Calculated properties

We ran PBEsol on HSE06 geometries on La-site Cu (CuLa) in A-type lanthanum oxide (charge +1, spin 1/2, about C1 symmetry, nucleus: La with 7 O at 2.29 to 2.70 Å, 2.68 Å from the atom with the most spin) (remark: a lower, rearranged state exists; the isotropic part lacks core polarization) and found that its isotropic ¹³⁹La hyperfine coupling a is -27.1 MHz and its axial ¹³⁹La hyperfine coupling b (A∥ = a + 2b) is 23.7 MHz.